crystal; space group; case; theory; remark; formation enthalpy [eV]; experiment
HfZrCN; R3m; Va_{N}×, 28-atom simulation cell, with respect to the elemental phases; PET-OMAD-S (machine-learned potential); -; 3.67; -
K2PtF6; P-3; neutral H interstitial, 27-atom cell, from the pure elements; DFT (PBE); doubtful: it includes the strain energy of another functional's geometry; 0.40; -
BaHfAl4; R3m; Al_{Hf}×, in-plane strain: +1% biaxial, plane: (111), cell size: 24 atoms, μ_i = μ_i(pure element); DFT (PBE); -; 0.29; -
Ta2Nb4AsP5; Cm; neutral Nb-on-Ta antisite (site 2 of 2), 36-atom cell, from the pure elements; DFT (PBEsol); doubtful: it includes the strain energy of another functional's geometry; -0.17; -
NaCuSe; Cmme; Se_{i}×, in-plane strain: +0.8% biaxial, plane: (110), cell size: 24 atoms, μ_i = μ_i(pure element); PET-MAD-S 1.6+D3(BJ) (machine-learned potential); -; 1.29; -
Cd2SeTe; P-4m2; neutral Te-on-Se antisite, 32-atom cell, from the pure elements; DFT (PBEsol); -; 0.35; -
ZrWSi; P31m; Zr_{W}×, 27-atom simulation cell, with respect to the elemental phases; DFT (r2SCAN); -; -0.29; -
Mo2Se3Te; P3m1; neutral Se-on-Mo antisite (next to 6 Se), 24-atom cell, from the pure elements; DFT (LDA); doubtful: it includes the strain energy of another functional's geometry; 4.58; -
BiCl; C2/m; Va_{Cl}× (site 2 of 2), 24-atom simulation cell, Cl-rich chemical potentials; r²SCAN+D3(BJ); doubtful; 2.67; -
InGaAsBi; R3m; Va_{Ga}×, 28-atom simulation cell, with respect to the elemental phases; PW91; doubtful: it includes the strain energy of another functional's geometry; 1.37; -
CuAu-ordered GaP0.5As0.5; -; Va_{As}×, 32-atom simulation cell, with respect to the elemental phases; PET-OMat-S (machine-learned potential); -; 2.92; -
MgCdZnO3; P3m1; Va_{Cd}× (site 1 of 2), 36-atom simulation cell, with respect to the elemental phases; r²SCAN+D3(BJ); doubtful: it includes the strain energy of another functional's geometry; 5.70; -
Fe2ZnHgSb4; P-3m1; neutral Zn-on-Hg antisite, 48-atom cell, from the pure elements; DFT (PBEsol); -; -0.13; -
AlGaB2P4; P3m1; neutral B-on-P antisite (site 2 of 4), 32-atom cell, from the pure elements; RPBE; doubtful: it includes the strain energy of another functional's geometry; 1.11; -
CdZn2S3; I-4m2; Va_{S}× (next to 4 Zn), 30-atom simulation cell, with respect to the elemental phases; r²SCAN+rVV10; doubtful: it includes the strain energy of another functional's geometry; 4.37; -
SiGe3N4O2; P1; neutral Ge vacancy (site 1 of 3), 30-atom cell, from the pure elements; DFT (PBEsol); -; 10.22; -
Ga2AlPSb2; P3m1; Va_{Al}×, 24-atom simulation cell, with respect to the elemental phases; TPSS; doubtful: it includes the strain energy of another functional's geometry; 1.76; -
B3NP2; Imm2; O_{i}×, 30-atom simulation cell, with respect to the elemental phases; DFT (r2SCAN); doubtful; 0.56; -
NbSi3C4; P3m1; Va_{C}× (site 2 of 4), 32-atom simulation cell, with respect to the elemental phases; SevenNet-l3i5 (machine-learned potential); -; 2.81; -
ordered Ga0.5Al0.5Sb; R3m; Va_{Sb}× (next to 3 Al and 1 Ga), 28-atom simulation cell, with respect to the elemental phases; MACE-MPA-0 (machine-learned potential); -; 2.88; -
ZrWAl6; C2/m; H_{i}×, +1% biaxial strain in the (001) plane ({101} in the parent tetragonal cell), 24-atom supercell, referenced to the pure elements; revTPSS; doubtful: it includes the strain energy of another functional's geometry; 0.50; -
Ge7C; P3m1; Va_{C}×, 32-atom simulation cell, C-rich chemical potentials; DFT (LDA); doubtful: it includes the strain energy of another functional's geometry; -2.19; -
HfTa2C3; P-3m1; Va_{Hf}×, 24-atom simulation cell, with respect to the elemental phases; DFT (PBE); -; 5.96; -
Sr2MgWO6; I4/m; neutral Mg vacancy, 40-atom cell, from the pure elements; DFT (PBE); doubtful; 8.83; -
ordered Cd0.5Hg0.5I2; P-4m2; Hg_{Cd}×, 24-atom simulation cell, with respect to the elemental phases; DFT (LDA); doubtful: it includes the strain energy of another functional's geometry; 0.77; -
rhombohedral B4C; R-3m; neutral B vacancy (next to 5 B and 1 C), 30-atom cell, C-rich; DFT (r2SCAN); doubtful: it includes the strain energy of another functional's geometry; 4.39; -
hcp Mg; P6_3/mmc; Va_{Mg}×, 36-atom simulation cell, with respect to the elemental phases; DFT (r2SCAN); doubtful; 0.98; Mg (hcp, P63/mmc): vacancy formation energy 0.79 eV (one of two values listed)
CoNiAl2; P2_1; Al_{Ni}×, 32-atom simulation cell, with respect to the elemental phases; DFT (PBEsol); -; 0.67; -
ordered TiSi0.75Ge0.25; P2/m; Ti_{Si}× (site 2 of 3), 32-atom simulation cell, with respect to the elemental phases; PET-OMAD-S (machine-learned potential); -; 0.47; -
SC16 GaAs; -; Va_{Ga}×, 32-atom simulation cell, Ga-rich chemical potentials; DFT (PBE); -; 1.82; -
Ti2CN; R-3m; Va_{Ti}×, +1.5% biaxial strain in the (0001) plane (cubic {111}), 28-atom supercell, referenced to the pure elements; DFT (LDA); -; 6.46; -
Li4AlTaO6; Amm2; neutral Al-on-Li antisite (5-fold site), 36-atom cell, from the pure elements; DFT (PBEsol); doubtful; 1.55; -